DFT results

We ran MACE-MPA-0 (machine-learned potential) on the point defect Pb_Mo (site 4 of 4) in Mo7 W5 (space group P2/m) (1 in every 14 substituted) and found that its substitutional energy is 3.20 eV.

When the (11-20) face of Li1 Lu1 Te2 (space group P-3m1) (4.2 Å slab) is calculated with HSE06, the conduction band minimum below the vacuum level is 3.62 eV.

We ran HSE06 on Cu1 La2 Ni1 Si4 (space group Amm2) and found that its average DOS within approximately ±0.4 eV of the Fermi level is 0.237 states/eV per atom.

We ran PBEsol on the point defect C_N⁰ in C3 N2 Ti8 (space group C2/m) (supercell size: 26 atoms) and found that its average DOS within approximately ±0.4 eV of the Fermi level is 0.459 states/eV per atom.

We ran LDA on the (001) face of rock salt GaTe (space group Fm-3m) (17.4 Å slab) (remark: doubtful: it includes the strain energy of another functional's geometry) and found that its surface energy is 0.53 J/m².

When Re substituting for Nb in LaNbO4 (space group I41/a) (1 in 8) is calculated with PBEsol, the net magnetic moment of the simulation cell (spin only) is 2 μB and the maximum local spin moment is 0.870 μB.

When In3GaAs2Sb2 (space group Amm2) is calculated with PET-MAD-S 1.6+D3(BJ) (machine-learned potential), the formation energy per atom is -0.25 eV per atom.

We ran PBEsol on Al1 As5 B2 Ga2 (space group R3m) and found that its lowest q = 0 optical phonon frequency ν_opt (minus sign if imaginary) is 47.44 cm⁻¹.

We ran optPBE-vdW on the point defect V_Ti⁰ (8-fold site) in B2 Co5 Ti3 (space group P4/mbm) (supercell size: 40 atoms) and found that its average DOS within approximately ±0.4 eV of the Fermi level is 0.631 states/eV per atom.

We ran PBEsol on the point defect V_F⁰ in F6 Li1 Sr1 Zn1 (space group P312) (27-atom supercell, elemental reference states) and found that its formation enthalpy is 0.41 eV.

We ran HSE06 on Sb substituting for Mg in MgB2GeO6 (space group R-3) (25% Sb) and found that its calculated largest energy gap near the Fermi level is 4.139 eV and its calculated ε(lowest unoccupied) − ε(highest occupied) is 0.000 eV.

When Y2Sc3In2N7 (space group I4mm) is calculated with r2SCAN, the calculated largest energy gap near the Fermi level is 0.602 eV and the calculated ε(lowest unoccupied) − ε(highest occupied) is 0.602 eV.